Computed values

| Compound | Space group | Case | Theory | Result |
|---|---|---|---|---|
| Ta-Ti-Ru compound TaTiRu2 | P4/mmm, tetragonal | (1 1 0) surface, 4.4 Å thick film | PBE | avg. NN distance rNN 2.565 Å; vertical distance between the film's topmost and bottommost nuclei 2.169 Å; shortest interatomic distance 2.562 Å |
| Ga4AlSb5 (gallium aluminum antimonide) | R3m, rhombohedral | - | PBE | direction-averaged hole mass mh (harmonic mean) 0.053 mₑ |